Within r²SCAN, Mg4 N12 O1 P6 (space group I-43m, no. 217) is found to have a mean Bader basin volume V_Bader of Mg of 5.7 Å^3, a mean Bader basin volume V_Bader of P of 3.3 Å^3, a mean Bader basin volume V_Bader of O of 25.8 Å^3 and a mean Bader basin volume V_Bader of N of 16.4 Å^3.
Nb6 Pt1 Ta3 (space group P2₁/m, no. 11) was studied in r²SCAN, where its mean Bader basin volume V_Bader of Ta equals 18.4 Å^3, its mean Bader basin volume V_Bader of Nb equals 16.5 Å^3 and its mean Bader basin volume V_Bader of Pt equals 22.5 Å^3.
ordered Zr₂.₅Ti₀.₅Pd₂ (space group P4/mmm, no. 123) was studied in r²SCAN, where its mean Bader basin volume V_Bader of Zr equals 16.5 Å^3, its mean Bader basin volume V_Bader of Ti equals 16.1 Å^3 and its mean Bader basin volume V_Bader of Pd equals 22.5 Å^3.
Ba1 F8 Sr2 (space group Immm, no. 71) was studied in r²SCAN, where its mean Bader basin volume V_Bader of Ba equals 21.9 Å^3, its mean Bader basin volume V_Bader of Sr equals 15.8 Å^3 and its mean Bader basin volume V_Bader of F equals 13.5 Å^3.
C₁₆H₁₀O₁₀Zn₂ (space group P-1, no. 2) was studied in r2SCAN+rVV10, where its mean Bader basin volume V_Bader of Zn equals 10.8 Å^3, its mean Bader basin volume V_Bader of H equals 4.0 Å^3, its mean Bader basin volume V_Bader of C equals 8.8 Å^3 and its mean Bader basin volume V_Bader of O equals 15.9 Å^3.
B9 Ba3 O18 Sc1 (space group P6₃/m, no. 176) was studied in r²SCAN, where its mean Bader basin volume V_Bader of Ba equals 24.3 Å^3, its mean Bader basin volume V_Bader of Sc equals 8.4 Å^3, its mean Bader basin volume V_Bader of B equals 1.5 Å^3 and its mean Bader basin volume V_Bader of O equals 15.0 Å^3.
Within r²SCAN, Au6 Ca2 La1 (space group P6/mmm, no. 191) is found to have a mean Bader basin volume V_Bader of Ca of 14.0 Å^3, a mean Bader basin volume V_Bader of La of 21.1 Å^3 and a mean Bader basin volume V_Bader of Au of 26.8 Å^3.
Within r²SCAN, In1 Y2 Zn7 (space group P-4m2, no. 115) is found to have a mean Bader basin volume V_Bader of Y of 17.1 Å^3, a mean Bader basin volume V_Bader of Zn of 18.3 Å^3 and a mean Bader basin volume V_Bader of In of 22.8 Å^3.
Within r2SCAN+rVV10, Br6 Cs1 La1 Mg1 (space group P-31c, no. 163) is found to have a mean Bader basin volume V_Bader of Cs of 40.1 Å^3, a mean Bader basin volume V_Bader of La of 21.8 Å^3, a mean Bader basin volume V_Bader of Mg of 6.0 Å^3 and a mean Bader basin volume V_Bader of Br of 42.7 Å^3.
Br4 Tl1 U1 (space group C2/c, no. 15) was studied in r2SCAN+U, where its mean Bader basin volume V_Bader of Tl equals 32.3 Å^3, its mean Bader basin volume V_Bader of U equals 21.3 Å^3 and its mean Bader basin volume V_Bader of Br equals 36.5 Å^3.
Within r²SCAN, Ca5P8 (space group C2/m) is found to have a mean Bader basin volume V_Bader of Ca of 14.0 Å^3 and a mean Bader basin volume V_Bader of P of 27.8 Å^3.
Ta4NiSi (space group P4/mcc) was studied in r²SCAN, where its mean Bader basin volume V_Bader of Ta equals 16.1 Å^3, its mean Bader basin volume V_Bader of Ni equals 14.1 Å^3 and its mean Bader basin volume V_Bader of Si equals 16.3 Å^3.
Within r²SCAN, Au3 Ga4 Pt1 Y2 (space group P-4m2, no. 115) is found to have a mean Bader basin volume V_Bader of Y of 16.4 Å^3, a mean Bader basin volume V_Bader of Pt of 23.5 Å^3, a mean Bader basin volume V_Bader of Au of 25.4 Å^3 and a mean Bader basin volume V_Bader of Ga of 15.0 Å^3.
Within r2SCAN+U+rVV10, Br4 Ca1 Mn1 (space group C2/m, no. 12) is found to have a mean Bader basin volume V_Bader of Ca of 13.4 Å^3, a mean Bader basin volume V_Bader of Mn of 12.6 Å^3 and a mean Bader basin volume V_Bader of Br of 37.5 Å^3.
Au4 La3 Y1 (space group P4/mmm, no. 123) was studied in r²SCAN, where its mean Bader basin volume V_Bader of La equals 22.7 Å^3, its mean Bader basin volume V_Bader of Y equals 15.7 Å^3 and its mean Bader basin volume V_Bader of Au equals 30.7 Å^3.
Within r²SCAN, Al1 Cu3 Zn4 (space group C2/m, no. 12) is found to have a mean Bader basin volume V_Bader of Cu of 14.3 Å^3, a mean Bader basin volume V_Bader of Zn of 13.0 Å^3 and a mean Bader basin volume V_Bader of Al of 8.4 Å^3.
Within r2SCAN+rVV10, Cl6 In2 La1 Li1 (space group C2/m, no. 12) is found to have a mean Bader basin volume V_Bader of Li of 3.7 Å^3, a mean Bader basin volume V_Bader of La of 20.4 Å^3, a mean Bader basin volume V_Bader of In of 31.7 Å^3 and a mean Bader basin volume V_Bader of Cl of 31.7 Å^3.
Within r²SCAN, MnCoRuGe (space group F-43m) is found to have a mean Bader basin volume V_Bader of Mn of 10.0 Å^3, a mean Bader basin volume V_Bader of Co of 11.5 Å^3, a mean Bader basin volume V_Bader of Ru of 16.3 Å^3 and a mean Bader basin volume V_Bader of Ge of 13.2 Å^3.
Rb2Cu3CrF12 (space group C2/m) was studied in r2SCAN+U, where its mean Bader basin volume V_Bader of Rb equals 29.3 Å^3, its mean Bader basin volume V_Bader of Cu equals 9.1 Å^3, its mean Bader basin volume V_Bader of Cr equals 6.3 Å^3 and its mean Bader basin volume V_Bader of F equals 14.7 Å^3.
Within r2SCAN+rVV10, Ag1 Sb2 Te3 (space group Immm, no. 71) is found to have a mean Bader basin volume V_Bader of Ag of 21.6 Å^3, a mean Bader basin volume V_Bader of Sb of 26.6 Å^3 and a mean Bader basin volume V_Bader of Te of 32.7 Å^3.
Within r²SCAN, Ba1 La2 Zn6 (space group P6/mmm, no. 191) is found to have a mean Bader basin volume V_Bader of Ba of 26.5 Å^3, a mean Bader basin volume V_Bader of La of 24.7 Å^3 and a mean Bader basin volume V_Bader of Zn of 23.6 Å^3.
Ni1 O5 Tc1 (space group C2/c, no. 15) was studied in r2SCAN+U, where its mean Bader basin volume V_Bader of Ni equals 8.6 Å^3, its mean Bader basin volume V_Bader of Tc equals 11.0 Å^3 and its mean Bader basin volume V_Bader of O equals 16.2 Å^3.
Cl3 Cs1 In2 (space group Pmc2₁, no. 26) was studied in r2SCAN+rVV10, where its mean Bader basin volume V_Bader of Cs equals 37.4 Å^3, its mean Bader basin volume V_Bader of In equals 28.0 Å^3 and its mean Bader basin volume V_Bader of Cl equals 33.6 Å^3.
Within r2SCAN+rVV10, C₁₄H₂₀Cl₂N₄O₄ (space group P-1, no. 2) is found to have a mean Bader basin volume V_Bader of C of 9.1 Å^3, a mean Bader basin volume V_Bader of H of 5.8 Å^3, a mean Bader basin volume V_Bader of O of 16.8 Å^3, a mean Bader basin volume V_Bader of N of 12.6 Å^3 and a mean Bader basin volume V_Bader of Cl of 27.9 Å^3.
Within r2SCAN+rVV10, C₁₂H₂₀N₂O (space group P2₁, no. 4) is found to have a mean Bader basin volume V_Bader of C of 9.5 Å^3, a mean Bader basin volume V_Bader of H of 6.1 Å^3, a mean Bader basin volume V_Bader of O of 14.7 Å^3 and a mean Bader basin volume V_Bader of N of 12.5 Å^3.
Within r²SCAN, Ag1 S2 V1 (space group P-6m2, no. 187) is found to have a mean Bader basin volume V_Bader of Ag of 21.2 Å^3, a mean Bader basin volume V_Bader of V of 9.2 Å^3 and a mean Bader basin volume V_Bader of S of 19.7 Å^3.
Within r2SCAN+U, Co1 Np1 O6 Pt1 (space group P-31c, no. 163) is found to have a mean Bader basin volume V_Bader of Co of 9.3 Å^3, a mean Bader basin volume V_Bader of Pt of 12.4 Å^3, a mean Bader basin volume V_Bader of Np of 13.9 Å^3 and a mean Bader basin volume V_Bader of O of 11.8 Å^3.
Within r2SCAN+rVV10, C₃₀H₂₆CuN₄O₄ (space group P-1, no. 2) is found to have a mean Bader basin volume V_Bader of N of 13.2 Å^3, a mean Bader basin volume V_Bader of H of 6.2 Å^3, a mean Bader basin volume V_Bader of Cu of 12.6 Å^3, a mean Bader basin volume V_Bader of C of 10.0 Å^3 and a mean Bader basin volume V_Bader of O of 16.3 Å^3.
Within r²SCAN, Cs1 O8 P2 Ru1 (space group P-3, no. 147) is found to have a mean Bader basin volume V_Bader of Cs of 37.3 Å^3, a mean Bader basin volume V_Bader of Ru of 9.6 Å^3, a mean Bader basin volume V_Bader of P of 2.9 Å^3 and a mean Bader basin volume V_Bader of O of 15.7 Å^3.
C₁₂H₁₄N₁₀O (space group P-1, no. 2) was studied in r2SCAN+rVV10, where its mean Bader basin volume V_Bader of C equals 8.0 Å^3, its mean Bader basin volume V_Bader of H equals 3.8 Å^3, its mean Bader basin volume V_Bader of O equals 19.6 Å^3 and its mean Bader basin volume V_Bader of N equals 15.7 Å^3.
Within r²SCAN, ScRh3Ga2 (space group P-3m1) is found to have a mean Bader basin volume V_Bader of Sc of 9.2 Å^3, a mean Bader basin volume V_Bader of Rh of 17.7 Å^3 and a mean Bader basin volume V_Bader of Ga of 12.0 Å^3.
rock-salt CsF (space group Fm-3m) was studied in r²SCAN, where its mean Bader basin volume V_Bader of Cs equals 36.1 Å^3 and its mean Bader basin volume V_Bader of F equals 18.1 Å^3.